Computed values

FeCo$_{3}$, film, in (001) orientation,, t$_{film}$ ≈ 8 Å, surface ∥ parent {111}_cubic, outermost Fe → Cu
functional: DFT (LDA)
average DOS within approximately ±0.2 eV of the Fermi level: 1.153 states/eV per atom
spin polarisation in the vicinity of the Fermi level: -69.02 %
largest local magnetic moment (spin contribution): 1.630 Bohr magnetons

orthorhombic PtNiGeSi [No. 31], (100) surface, 7.0 Å slab
functional: DFT-PBEsol
average DOS within approximately ±0.2 eV of the Fermi level: 0.470 states/eV per atom

hexagonal ZrTiN$_{2}$ [No. 187], (11$\bar{2}$0) surface, 7.7 Å slab
functional: DFT (LDA)
average DOS within approximately ±0.2 eV of the Fermi level: 0.554 states/eV per atom

hexagonal MnCo [No. 187]
functional: DFT (LDA)
average DOS within approximately ±0.2 eV of the Fermi level: 1.282 states/eV per atom
average band velocity magnitude at E$_{F}$: 3.224 10⁵ m/s

PdNi, (110) film, about 9 Å thick ({100} on the underlying cubic axes), with Cu for the outermost Pd
functional: DFT-PBEsol
average DOS within approximately ±0.2 eV of the Fermi level: 1.601 states/eV per atom
spin polarisation in the vicinity of the Fermi level: -74.03 %
largest local magnetic moment (spin contribution): 0.721 Bohr magnetons

rhombohedral AgCrSeTe [No. 160]
functional: DFT-PBEsol
average DOS within approximately ±0.2 eV of the Fermi level: 0.436 states/eV per atom
average band velocity magnitude at E$_{F}$: 3.679 10⁵ m/s
spin polarisation in the vicinity of the Fermi level: 97.15 %
largest local magnetic moment (spin contribution): 3.093 Bohr magnetons

nickel monogermanide, film, in (010) orientation,, ≈10-Å-thick layer
functional: DFT-r2SCAN
average DOS within approximately ±0.2 eV of the Fermi level: 0.393 states/eV per atom

tetragonal Si$_{2}$CGe [No. 115], (100) surface, 8.7 Å slab
functional: PBE+D3(BJ)
average DOS within approximately ±0.2 eV of the Fermi level: 0.199 states/eV per atom

face-centered tetragonal indium metal, (001) surface, 4.3 Å slab
functional: PBE+D3(BJ)
remark: doubtful
average DOS within approximately ±0.2 eV of the Fermi level: 0.737 states/eV per atom

orthorhombic WRuO$_{4}$ [No. 65], (100) surface, 6.8 Å slab
functional: DFT-PBE
average DOS within approximately ±0.2 eV of the Fermi level: 0.687 states/eV per atom

trigonal Ni$_{2}$Ga$_{3}$ [No. 164], (0001) surface, 14.8 Å slab
functional: DFT-PBEsol
average DOS within approximately ±0.2 eV of the Fermi level: 0.287 states/eV per atom

rock salt indium mononitride, (001) surface, 11.6 Å slab
functional: PW91
remark: doubtful
average DOS within approximately ±0.2 eV of the Fermi level: 0.122 states/eV per atom

NiCuAl2 [Cm]
functional: BLYP
average DOS within approximately ±0.2 eV of the Fermi level: 0.237 states/eV per atom
average band velocity magnitude at E$_{F}$: 8.302 10⁵ m/s

hexagonal NbReSi [No. 189]
functional: RPBE
average DOS within approximately ±0.2 eV of the Fermi level: 0.692 states/eV per atom

wolfram, film, in (110) orientation,, thickness ≈ 9 Å, Ta substituted for the outermost W
functional: DFT-r2SCAN
average DOS within approximately ±0.2 eV of the Fermi level: 0.568 states/eV per atom

Ta2WSi6 [C222]
functional: DFT-PBEsol
average DOS within approximately ±0.2 eV of the Fermi level: 0.289 states/eV per atom

TiO [P-62m], (10-10) surface, 7.3 Å film
functional: DFT-PBE
average DOS within approximately ±0.2 eV of the Fermi level: 0.744 states/eV per atom

FeSi-type chromium monosilicide
functional: DFT-PBEsol
average DOS within approximately ±0.2 eV of the Fermi level: 1.061 states/eV per atom

monoclinic AlBAs$_{2}$ [No. 12], (110) surface, 7.0 Å slab
functional: DFT (LDA)
average DOS within approximately ±0.2 eV of the Fermi level: 0.199 states/eV per atom

Co2AsI [P-6m2], (11-20) surface, 9.0 Å film
functional: DFT-r2SCAN
average DOS within approximately ±0.2 eV of the Fermi level: 0.844 states/eV per atom

hexagonal molybdenum monophosphide, (11$\bar{2}$0) surface, 11.3 Å slab
functional: DFT-PBE
average DOS within approximately ±0.2 eV of the Fermi level: 0.740 states/eV per atom

monoclinic TaNbWS$_{6}$ [No. 8]
functional: r²SCAN+rVV10
remark: doubtful
average DOS within approximately ±0.2 eV of the Fermi level: 0.179 states/eV per atom

CoNi2Si6 [P-3m1]
functional: DFT-PBE
average DOS within approximately ±0.2 eV of the Fermi level: 0.200 states/eV per atom

ZrRu2 [P63/mmc], (10-10) surface, 4.4 Å film
functional: DFT-PBEsol
average DOS within approximately ±0.2 eV of the Fermi level: 1.440 states/eV per atom